crystal; case; method; remark; n-type barrier-height shift at the top interface compared with the unmodified one [eV]
wurtzite Al₀.₆₇Sc₀.₃₃N(0001) film sandwiched between two Mo(110) electrodes under short-circuit boundary conditions; 8 cation planes thick, ordered alloy with zigzag chains of the rarer cation, bcc Mo strained to fit the film, abrupt single-domain model, with Ru in place of the metal of the electrode's first plane at its top interface, polarized toward the top interface; r2SCAN+rVV10; "not checked against measurements; an electrode reconstructed"; -0.12